Simulation summary

| Compound | Space group | Method | Result |
|---|---|---|---|
| Ta4V3 | No. 191 | MS1 | density of electronic states g(E) within roughly 0.2 eV on either side of the Fermi level 0.974 states/eV per atom |
| LaYPd2 | No. 123 | HSE06 | density of electronic states g(E) within roughly 0.2 eV on either side of the Fermi level 0.622 states/eV per atom; mean Fermi speed 6.118 10⁵ m/s |